According to HSE06, a neutral Ti monovacancy (V(Ti)) in TiIrGe [P6̄m2] (36-atom cell, from the pure elements) (remark: doubtful: it includes the strain energy of another functional's geometry) has an E_form of 3.2 eV. According to SOGGA, Zr₆Co₆Li₂Ni [Immm] (remark: doubtful: it includes the strain energy of another functional's geometry) has a formation energy of -0.2 eV/atom. According to LDA, V₂PdNi [Cmmm] has a density of states within about 0.4 eV of the Fermi energy of 0.988 states/eV per atom. According to rMS-RPBEl, OII-HfO₂ (remark: doubtful: it includes the strain energy of another functional's geometry) has a formation energy of -3.2 eV/atom. Experimentally, HfO2 (phase not stated) has a formation enthalpy of -3.92 eV/atom (298 K). According to r2SCAN, the (100) surface plane of La₂Sb [P4/nmm] (9.2 Å film) has a density of states within about 0.2 eV of the Fermi energy of 1.281 states/eV per atom. According to HISS+SOC, the (100) surface of Sn2HgBi2 [P4/mbm] (12.9 Å film) (remark: doubtful: it includes the strain energy of another functional's geometry) has a specific surface energy of 0.3 J/m². At the PET-OMat-S (machine-learned potential) level, the (010) surface of HfZrN2 [Pmmn] (9.0 Å film) shows a specific surface energy of 1.2 J/m². According to SCAN, a sheet of SrMg₂I₆ has a conduction band minimum below the vacuum level of 2.7 eV. At the r2SCAN level, a Cl-for-Se substitution (Cl(Se)) in KAcSeTe [R3m] (1 in 7) (remark: doubtful) shows a net spin magnetic moment per cell of 0.204 Bohr magnetons and a largest local spin magnetic moment μ_spin of 0.013 Bohr magnetons. At the PET-MAD-S 1.6 (machine-learned potential) level, W₂Sb₃ [C2/m] shows a mean atomic volume of 21 A^3/atom. At the r2SCAN level, a neutral Ge monovacancy (V(Ge)) in Ta₂Mn₃Ge [P6₃/mmc] (36-atom cell) shows a density of states within about 0.4 eV of the Fermi energy of 0.836 states/eV per atom, a spin polarisation near the Fermi level of -2.60 %, a net spin magnetic moment per cell of 29.21 Bohr magnetons and a largest local spin magnetic moment μ_spin of 2.471 Bohr magnetons. According to HSE06, a neutral Zn vacancy (site 3 of 3) in Cu6Zn6In [C2/m] (26-atom cell, from the pure elements) (remark: doubtful: it includes the strain energy of another functional's geometry) has an E_form of 0.9 eV.